DFT results

CsSbSiS4 [P21/m]; r²SCAN+rVV10; average Bader charge of Cs 0.84 e; average Bader charge of Sb 1.33 e; average Bader charge of Si 2.69 e; average Bader charge of S -1.22 e
CsTbSiS4 [P212121]; r²SCAN+rVV10; m_e* 1.60 m0
Zn2Ti3O8 [P63mc]; r2SCAN meta-GGA; Zn 3d orbital occupancy per atom 9.9; VBM-referenced center of mass of the occupied Zn 3d partial DOS -4.11 eV; Ti 3d orbital occupancy per atom 1.9; VBM-referenced center of mass of the occupied Ti 3d partial DOS -3.39 eV; O 2p orbital occupancy per atom 5.0; VBM-referenced center of mass of the occupied O 2p partial DOS -2.67 eV
Ni5CrO4(BO3)2 [Pmc21]; r²SCAN+U; average Bader charge of Ni 1.38 e; average Bader charge of Cr 1.87 e; average Bader charge of B 2.41 e; average Bader charge of O -1.36 e